DFT results

trigonal Sc2S2Te in P-3m1; PBEsol; mean atomic volume: 22.1 Å^3/atom
orthorhombic ordered Sn0.25Ge0.125Si0.625 in Cmm2; r2SCAN; mean atomic volume: 23.7 Å^3/atom